Computed values

Q: What does GGA-PBEsol give for cadmium actinium oxide (CdAc2O4) (Fmmm) (remark: doubtful: it relaxed to a cell whose proportions differ from the given one's by over 8%)?
A: The volume is 17 Å^3/atom.

Task: estimate the MACE-MPA-0 (machine-learned potential) result for Zr3MoRu2Si3 (Amm2).
Answer: formation energy -0.9 eV/atom

Q: What does rMS-RPBEl give for Ga substituting for Zn in ZnSeO3 (Pnma) (1 in 8) (remark: doubtful: a missing or small moment may come from starting with too little spin, or none)?
A: The calculated largest spacing between adjacent energy levels near the Fermi level is 2.923 eV and the calculated energy separation between the highest filled and lowest empty states is 0.000 eV.

Q: What does HISS give for a neutral As vacancy (site 2 of 3) in Ga4AlN2As3 (R3m) (30-atom cell)?
A: The DOS within ~0.4 eV of E_F is 0.091 states/eV per atom.

Q: What does PET-OMat-S (machine-learned potential) give for cobalt replacing iron (CoFe) (8-fold site) in iron germanide (Fe5Ge3) (P63/mcm) (1 in 20)?
A: The energy of substitution is 0.0 eV.

Task: estimate the HSEsol result for intermetallic Mg2AuAg(110) surface (Fm-3m) (6.9 Å film) (remark: doubtful: it includes the strain energy of another functional's geometry).
Answer: surface energy per unit area 1.0 J/m²

Q: What does HSE give for PbLaO2Cl(001) surface (P21/m) (15.8 Å film)?
A: The calculated band-gap energy is 4.0 eV.

Q: What does rev-vdW-DF2 give for silver bismuth fluoride (Ag2BiF8) (C2/m)?
A: The formation energy is -1.6 eV/atom.

Task: estimate the r²SCAN result for the (100) surface plane of tin platinum oxide (SnPtO4) (Cmmm) (16.3 Å film).
Answer: surface energy per unit area 1.8 J/m²

Task: estimate the r²SCAN result for intermetallic PdCuSn2 (P-3m1).
Answer: DOS within ~0.4 eV of E_F 0.319 states/eV per atom

Q: What does r²SCAN give for Y3ZnAg2 (P-3m1)?
A: The crystal density is 6.455 g/cm^3, the mean NN distance is 3.087 angstrom, the a is 5.098 angstrom, the c lattice constant is 6.261 angstrom, the average distance d_avg from Ag to the 8 nearest atoms is 3.126 angstrom and the average distance d_avg from Zn to the 8 nearest atoms is 3.123 angstrom.

Task: estimate the SevenNet-l3i5 (machine-learned potential) result for intermetallic BaIr2 (P4332).
Answer: volume 26 Å^3/atom

Task: estimate the HSE result for barium scandium vanadium oxide (BaScV2O8) (P-3m1).
Answer: DOS within ~0.4 eV of E_F 0.220 states/eV per atom, spin polarisation in the vicinity of the Fermi level -86.57 % and largest local magnetic moment (spin contribution) 0.185 Bohr magnetons

Task: estimate the r2SCAN+rVV10 result for zirconium replacing tungsten (ZrW) in MnP-type WP (1 in 16).
Answer: DOS within ~0.4 eV of E_F 0.433 states/eV per atom

Task: estimate the LDA result for the (110) surface plane of cesium potassium rhodium chloride (Cs2KRhCl6) (Fm-3m) (11.2 Å film) (remark: doubtful: it includes the strain energy of another functional's geometry).
Answer: surface energy per unit area 0.3 J/m²

Q: What does HSEsol give for the (001) surface plane of calcium tungsten oxide (Ca2WO5) (C2) (16.1 Å film)?
A: The conduction band minimum below the vacuum level is 1.3 eV.

Q: What does HSE give for Fe2TlSe2 (I4/mmm)?
A: The DOS within ~0.2 eV of E_F is 0.328 states/eV per atom, the spin polarisation in the vicinity of the Fermi level is -49.71 % and the largest local magnetic moment (spin contribution) is 3.253 Bohr magnetons.

Q: What does PET-OMAD-S (machine-learned potential) give for intermetallic Hf3RhCu2(110) surface (P4/mmm) (9.2 Å film)?
A: The surface energy per unit area is 1.6 J/m².

Q: What does r²SCAN give for intermetallic V3CrMn (Cmcm)?
A: The a is 4.082 angstrom, the unit cell dimension b is 14.55 angstrom, the c lattice constant is 4.081 angstrom, the crystal density is 7.119 g/cm^3, the mean NN distance is 2.473 angstrom and the minimum atomic pair distance r_min is 2.465 angstrom.

Task: estimate the LAK result for neutral magnesium on the zinc site (MgZn) in ordered Mg0.875Zn0.125 (P3m1) (72-atom cell).
Answer: DOS within ~0.4 eV of E_F 0.306 states/eV per atom

Task: estimate the GGA-PBEsol result for the (100) surface of BaPtGe3 (I4mm) (6.8 Å film).
Answer: surface energy per unit area 0.9 J/m²

Q: What does HSE give for ZnCaPH(11-20) surface (P63mc) (6.0 Å film)?
A: The calculated band-gap energy is 1.9 eV.

Q: What does HSEsol give for copper germanide (Cu4Ge) (I4/m)?
A: The DOS within ~0.4 eV of E_F is 0.193 states/eV per atom.

Q: What does revM11 give for Na substituting for Zr in ZrGeO4 (C2/c) (1 in 4)?
A: The calculated largest spacing between adjacent energy levels near the Fermi level is 2.976 eV, the calculated energy separation between the highest filled and lowest empty states is 0.000 eV, the total spin magnetic moment of the cell is 3 Bohr magnetons and the largest local magnetic moment (spin contribution) is 0.647 Bohr magnetons.

Q: What does HSE12 give for hexagonal ZrO(10-11) surface (7.8 Å film)?
A: The calculated band-gap energy is 0.0 eV.

Task: estimate the GGA-PBEsol result for double perovskite UMgBa2O6.
Answer: a 8.339 angstrom
When UMgBa2O6 (Fm-3m) is measured, a = 8.379 Å.

Q: What does GGA-PBEsol give for Mn3TeO8 (P2)?
A: The DOS within ~0.4 eV of E_F is 0.311 states/eV per atom, the spin polarisation in the vicinity of the Fermi level is -1.14 % and the largest local magnetic moment (spin contribution) is 2.691 Bohr magnetons.

Task: estimate the LDA result for hafnium cobalt germanide (Hf4Co7Ge6) (Im-3m).
Answer: DOS within ~0.4 eV of E_F 0.517 states/eV per atom

Q: What does SOGGA give for SnWMoSe5S (Cm) (remark: doubtful: it includes the strain energy of another functional's geometry)?
A: The formation energy is -0.4 eV/atom.

Task: estimate the MACE-MPA-0 (machine-learned potential) result for intermetallic TiMoCu (P4/nmm).
Answer: formation energy -0.2 eV/atom

Task: estimate the vdW-DF2 result for neutral gallium on the boron site (GaB) (site 1 of 2) in GaBAs2 (Fmm2) (32-atom cell, from the pure elements).
Answer: formation enthalpy -0.8 eV

Task: estimate the DD-r2SCANH result for ordered Ga0.875Al0.125P (Pm).
Answer: calculated largest spacing between adjacent energy levels near the Fermi level 2.322 eV and calculated energy separation between the highest filled and lowest empty states 2.322 eV